First-principles data

| Compound | Space group | System | Functional | Remark | Result |
|---|---|---|---|---|---|
| GaZn2Rh4Ti | P4/mmm, tetragonal | neutral missing Zn atom (site 2 of 2), 32-site supercell | GGA-PBEsol | - | mean density of states in a window of roughly ±0.4 eV centred on EF 0.322 states/eV per atom |
| GaMg3 | - | (111) film, ≈12-Å-thick layer | HISS | - | theoretical energy band gap 0.00 eV |
| SnIn2TeO8 | Cmmm, orthorhombic | - | MS0 | - | theoretical widest DOS gap near the Fermi level EF 1.262 eV; theoretical ε(lowest unoccupied) − ε(highest occupied) 1.262 eV |
| Cu2P | P4/nmm | (101) surface, 12.2 Å film | vdW-DF-C09 | - | work function Φ 4.72 eV |
| Pd12CuIn3 | P4/mmm | Sn substituting for In (site 1 of 2), 1 in 6 | r²SCAN | - | mean density of states in a window of roughly ±0.4 eV centred on EF 0.707 states/eV per atom |
| Ga2In2PSb3 | P3m1, trigonal | neutral In-on-Sb antisite defect (site 3 of 3), relative to the pure elements, supercell of 32 atoms | optB88-vdW | doubtful: it includes the strain energy of another functional's geometry | ΔEf 0.92 eV |
| AlY | - | (001) film, ca. 11 Å thick, outermost aluminum exchanged for gallium | GGA-PBEsol | - | work function Φ 3.40 eV |
| SnK2RbSb3 | Cm, monoclinic | - | TASK | - | effective mass of electrons 0.24 m₀ |
| Sn2O3 | R-3 | - | LAK | - | 50th-percentile optical transition energy 6.507 eV |
| Al6Cu3Rh | P3m1, trigonal | Al-site Sn (site 1 of 6), sublattice concentration 1/18 | HISS | - | mean density of states in a window of roughly ±0.4 eV centred on EF 0.164 states/eV per atom |
| Au3Sb2 | R-3m, rhombohedral | (11-20)-oriented surface, 5.9 Å thick film | DFT-LDA | - | mean density of states in a window of roughly ±0.2 eV centred on EF 0.499 states/eV per atom |
| Pd2AuZn | Fm-3m | (110) surface, 11.0 Å film | WC | - | work function Φ 4.92 eV |
| Zn4IrSc5 | P4/mmm, tetragonal | (110)-oriented surface, 9.3 Å thick film | BEEF-vdW | - | mean density of states in a window of roughly ±0.2 eV centred on EF 0.973 states/eV per atom |
| PtN2 | Pa-3, cubic | Pt-site Ta, sublattice concentration 1/8 | GGA-PBEsol | - | substitution energy E_sub -0.03 eV |
| InNi2La | R-3m, rhombohedral | (11-20)-oriented surface, 11.1 Å thick film | BLYP | - | mean density of states in a window of roughly ±0.2 eV centred on EF 0.767 states/eV per atom |
| Y2NO | R-3m, rhombohedral | - | HISS | - | theoretical energy band gap 0.00 eV |